{"formula": "TiWC2", "sg": "#194", "xc": "DFT (r2SCAN)", "bulk modulus [GPa]": 333}
{"formula": "Bi3AsTe3", "sg": "P21/m", "xc": "r2SCAN+rVV10", "bulk modulus [GPa]": 29}